First-principles data

r²SCAN run on tetragonal Nb2Ir2In (P4/mbm, No. 127), Ge replacing In, 1/6 substitution finished: lattice parameter along the a axis = 7.700 angstrom, c = 2.931 angstrom, mean dopant–neighbour distance over the 14 closest atoms = 3.120 angstrom, relative change in volume per atom = -0.472 %
GGA-PBEsol run on orthorhombic Co5NiCu10 (Amm2, No. 38) finished: magnetization M = 0.51 μB/atom
HSE06 run on triclinic CrRh2Se4 (P-1, No. 2), Mn replacing Rh, 1/8 substitution (remark: doubtful: it includes the strain energy of another functional's geometry) finished: ΔE_sub = -0.38 eV
r²SCAN run on orthorhombic Mg4La2PtAg (Amm2, No. 38), (110) surface, t_film = 7.8 Å finished: N(E) within ~0.2 eV of E_F = 0.715 states/eV per atom
SevenNet-0 (machine-learned potential) run on SrSnP2O8 (P-3), neutral Cu interstitial, 36-atom cell, from the pure elements finished: E_form = 2.03 eV
GGA-PBEsol run on monoclinic CdZn5S5Se (Cm, No. 8), As replacing S (site 1 of 5), 1/15 substitution finished: ΔE_sub = 2.44 eV
GGA-PBEsol run on cubic MoMnFeAl (F-43m, No. 216), Ti replacing Mn, 1/8 substitution finished: N(E) within ~0.4 eV of E_F = 0.651 states/eV per atom, near-E_F spin polarization = 1.68 %, total magnetization of the cell = 2.217 μ_B, largest on-site spin moment = 0.649 μ_B
GGA-PBEsol run on tetragonal Ba2UCuO6 (I4/m, No. 87) finished: magnetization M = 0.10 μB/atom
HSE06 run on orthorhombic Ti5Ge3 (Fmmm, No. 69), neutral vacancy on the Ge sublattice (9-fold site), supercell size: 32 atoms finished: N(E) within ~0.4 eV of E_F = 0.774 states/eV per atom
r2SCAN+rVV10 run on Cs2AgCuO4 (Amm2) finished: theoretical bandgap = 1.39 eV
LDA run on Cu2SnCl6, 2D slab finished: ionisation energy = 6.03 eV
GGA-PBEsol run on FePt5Zn4 (P4/mmm) finished: N(E) within ~0.2 eV of E_F = 0.371 states/eV per atom, near-E_F spin polarization = -32.12 %, largest on-site spin moment = 3.036 μ_B
r²SCAN run on monoclinic MgCd5S4Te2 (Cm, No. 8), Cu replacing Cd (site 3 of 5), 1/15 substitution (remark: doubtful) finished: ΔE_sub = 1.36 eV
PET-OMAD-S (machine-learned potential) run on tetragonal TiRuAl5 (P4/mmm, No. 123), neutral Ru-on-Al antisite defect (11-fold site), 28-atom host supercell, chemical potentials taken from the elemental phases finished: E_form = 0.67 eV
vdW-DF3-opt2 run on LiZnCl3 (Cmc21), sheet, 1 layer (remark: doubtful) finished: hole conductivity effective mass (directional harmonic mean) = 1.214 m0
PBEsol+D3(BJ) run on orthorhombic BiGaO3 (Pnma, No. 62) (remark: doubtful: it includes the strain energy of another functional's geometry) finished: E_form = -1.69 eV/atom
vdW-DF3-opt1 run on RbBi2Br7 (P-1), (010) surface, 9.1 Å film finished: ionisation energy = 7.01 eV
HSE06 run on Rh2Co, (0001)-cut slab, approx. thickness: 13 Å, orientation: {111} (parent cubic basis), substitution: Ag for outermost Rh (remark: doubtful) finished: magnetization M = 0.98 μB/atom
r²SCAN run on D019 Ti3In (P6_3/mmc, No. 194), Mo replacing Ti, 1/18 substitution finished: ΔE_sub = 0.21 eV
GGA-PBEsol run on Sr2Rh4Sn3Sb (P-4m2), neutral Rh vacancy (site 1 of 3), 30-atom cell, from the pure elements finished: E_form = 0.91 eV
r²SCAN run on tetragonal Au5AgGa (P4/mmm, No. 123), neutral vacancy on the Ag sublattice, supercell size: 28 atoms finished: N(E) within ~0.4 eV of E_F = 0.301 states/eV per atom
mBEEF run on Sr2ZnO3 (Immm) finished: volume per atom = 15.3 Å3/atom
HSE06 run on TiO2-II (Pbcn), (110) surface, 10.5 Å film finished: mean nearest-neighbour (NN) spacing = 1.839 angstrom, slab thickness between the outermost nuclei = 9.234 angstrom, shortest interatomic distance = 1.781 angstrom
r2SCAN+SOC run on Sn2PtS4Se2, 2D slab (remark: doubtful) finished: EA = 4.88 eV
r²SCAN run on monoclinic Cd3Sn4HgTe8 (C2/m, No. 12), In replacing Sn (site 1 of 2), 1/8 substitution finished: N(E) within ~0.4 eV of E_F = 0.282 states/eV per atom
optB88-vdW run on 2H-TaS2, Mg replacing Ta, 1/8 substitution (remark: doubtful: it includes the strain energy of another functional's geometry) finished: ΔE_sub = 1.88 eV
LDA run on rhombohedral Ga2O3 (R3m, No. 160), Sn replacing Ga (5-fold site), 1/14 substitution (remark: doubtful: it includes the strain energy of another functional's geometry) finished: ΔE_sub = 3.20 eV
r²SCAN run on Hg2Ge2PAs3 (C2), S substituting for As (site 2 of 2), 8.33% S finished: lattice parameter along the a axis = 12.62 angstrom, b = 5.942 angstrom, c = 5.933 angstrom, mean dopant–neighbour distance over the 4 closest atoms = 2.660 angstrom, relative change in volume per atom = 0.667 %
GGA-PBEsol run on TiPd4Ni3Ge4 (P-42m), (001) surface, 19.2 Å film finished: magnetization M = 0.02 μB/atom
r2SCAN+D3(BJ) run on orthorhombic BeZnI4 (I222, No. 23), Cu replacing Zn, 1/8 substitution finished: total magnetization of the cell = 1 μ_B, largest on-site spin moment = 0.378 μ_B
r²SCAN run on Ag2PbSnCl6 (R3), Te substituting for Cl (site 1 of 2), 1 in 24 (remark: doubtful) finished: ΔE_sub = 2.28 eV
optB88-vdW run on monoclinic Y2Pt8P (Cm, No. 8) finished: N(E) within ~0.4 eV of E_F = 0.451 states/eV per atom